Computed values

## Cu3NbSe2S2 in Cmm2
r2SCAN shifted to the HSE06 gap results
calculated absorption threshold measured from the band-gap energy: 0.62 eV
lowest photon energy with direct absorption coefficient α_dir ≥ 10 μm⁻¹: 3.10 eV
optical absorption coefficient for vertical transitions at a wavelength of 589 nm: 0.00 per μm
photovoltaic efficiency limit of a 0.5 μm film from direct optical transitions: 4.2 %

## Sn2BaP2 in P4_2mc
r2SCAN+rVV10 shifted to the HSE06 gap results
calculated absorption threshold measured from the band-gap energy: 0.24 eV
lowest photon energy with direct absorption coefficient α_dir ≥ 10 μm⁻¹: 2.04 eV
optical absorption coefficient for vertical transitions at a wavelength of 589 nm: 13 per μm
photovoltaic efficiency limit of a 0.5 μm film from direct optical transitions: 23.8 %

## LaYO3 in P21/m
r2SCAN shifted to the HSE06 gap results
lowest photon energy with direct absorption coefficient α_dir ≥ 1 μm⁻¹: 4.73 eV
calculated absorption threshold measured from the band-gap energy: 0.52 eV
lowest photon energy with direct absorption coefficient α_dir ≥ 10 μm⁻¹: 6.04 eV
optical absorption coefficient for vertical transitions at a wavelength of 589 nm: 0.00 per μm
photovoltaic efficiency limit of a 0.5 μm film from direct optical transitions: 0.0 %

## ordered LaSn0.5Ge0.5 in P2_1/m
r²SCAN results
closest Sn–Ge contact distance: 2.89 Å
closest La–Ge contact distance: 3.20 Å

## Sc7CoI12 in R-3
r2SCAN+rVV10 results
elastic stiffness constant C15: 1.4 GPa

## Mn2CaFr3F9 in P-3m1
r2SCAN+U shifted to the HSE06 gap results
zero-frequency electronic refractive index: 1.60
high-frequency relative permittivity: 2.56
refractive index at a wavelength of 589 nm: 1.61
static electronic birefringence: 0.000
refractive-index anisotropy at 589 nm: 0.000
Vd: 76

## HfCu2TeSe2 in C2/m
r²SCAN results
mean atoms-in-molecules (AIM) charge on Cu: 0.26 e
mean atoms-in-molecules (AIM) charge on Hf: 1.91 e
mean atoms-in-molecules (AIM) charge on Te: -0.75 e
mean atoms-in-molecules (AIM) charge on Se: -0.83 e

## HoTe3 (holmium tritelluride) in Cmcm
r2SCAN+rVV10 results
bulk elastic modulus: 47 GPa

## GaInSe3 in Cc
r2SCAN+rVV10 results
modulus of rigidity: 18.3 GPa
modulus of elasticity: 46.6 GPa
negative ratio of transverse to axial strain: 0.27
ρ_calc: 5.23 g/cm³
K: 33.5 GPa
Ranganathan–Ostoja-Starzewski anisotropy index: 1.4

## Ag7Sb in Fm-3m
r²SCAN results
average Bader volume of Ag: 17.8 Å^3
average Bader volume of Sb: 21.6 Å^3

## Rb2Ac2PaS6 in C2/m
r2SCAN+rVV10 results
magnitude of ms(Pa) with SOC: 0.83 μB
spin contribution to the total magnetic moment with SOC: 0.93 μB per formula unit

## ordered Mg0.5Cd0.5Cr2Se4 in F-43m
r²SCAN results
effective mass of electrons: 0.59 mₑ

## InFeY2 in P4/mmm
r²SCAN results
size of the In NMR quadrupolar coupling CQ: 193 MHz
max. NQR freq. (In): 32.1 MHz

## FeMgLa2O6 in C2/m
r2SCAN+U shifted to the HSE06 gap results
zero-frequency electronic refractive index: 2.28
high-frequency relative permittivity: 5.21
refractive index at a wavelength of 589 nm: 2.46
static electronic birefringence: 0.311
refractive-index anisotropy at 589 nm: 0.424
lowest photon energy with direct absorption coefficient α_dir ≥ 1 μm⁻¹: 2.33 eV

## Ni7TaP2 in I4/mmm
r²SCAN results
5d-projected local density of states at the Fermi level per eV per tantalum atom: 1.52
3d-projected local density of states at the Fermi level per eV per nickel atom: 0.62
3p-projected local density of states at the Fermi level per eV per phosphorus atom: 0.41

## Ga2Ag4Ca3 in C2/m
r²SCAN results
elastic stiffness constant C46: -2.3 GPa

## ZrScLa2Sb4 in P2/m
r2SCAN+rVV10 results
average Bader volume of La: 23.8 Å^3
average Bader volume of Sc: 12.6 Å^3
average Bader volume of Zr: 16.8 Å^3
average Bader volume of Sb: 39.4 Å^3

## UMnNa2N4 in P2/m
r²SCAN results
average Bader volume of Na: 8.3 Å^3
average Bader volume of Mn: 8.5 Å^3
average Bader volume of U: 14.8 Å^3
average Bader volume of N: 14.9 Å^3

## Mg6AgAl2 in P-62m
r²SCAN results
closest Mg–Ag contact distance: 2.79 Å
closest Mg–Al contact distance: 2.90 Å

## EuRb2Cl4 in I4/mmm
r2SCAN+rVV10 results
magnetization: 0.33 T

## AcSr2NaF8 in Pmmm
r2SCAN shifted to the HSE06 gap results
zero-frequency electronic refractive index: 1.46
high-frequency relative permittivity: 2.14
refractive index at a wavelength of 589 nm: 1.47
static electronic birefringence: 0.010
refractive-index anisotropy at 589 nm: 0.010
Vd: 99

## Ag3AsO4 in C2/c
r²SCAN results
hole effective mass at 11° from the c* axis: 1.4 mₑ
mh* (∥ b): 2.2 mₑ
effective mass of holes at 11° to the a-axis: 3.0 mₑ

## Cu13As2 in P-1
r²SCAN results
zz component of the As electric-field-gradient tensor in its principal axis system: 4.69 ×10²¹ V/m²
As quadrupolar asymmetry parameter ηQ: 0.61
size of the As NMR quadrupolar coupling CQ: 35.2 MHz
max. NQR freq. (As): 18.7 MHz

## NbZr2Ca3N6 in C2/m
r²SCAN results
absorptive part of the interband relative permittivity at 0.5 eV: 2.4
absorptive part of the interband relative permittivity at 0.75 eV: 0.90
absorptive part of the interband relative permittivity at 1 eV: 0.51
absorptive part of the interband relative permittivity at 1.25 eV: 0.16
absorptive part of the interband relative permittivity at 1.5 eV: 0.06
absorptive part of the interband relative permittivity at 2 eV: 0.33